Computed values

With r2SCAN+rVV10, we obtain for Ag3 Cs1 Rb2 Sb2 (R3̄m, rhombohedral) an effective mass of electrons in the (001) plane of 0.26 m0 and a conduction-band effective mass along c of 0.68 m0.

With DFT-r2SCAN, we obtain for Ag1 Au1 Ca1 Sr1 (Amm2, orthorhombic) a Re(ε) at 633 nm of -5.2 and an imaginary part of the dielectric constant at a wavelength of 633 nm of 11.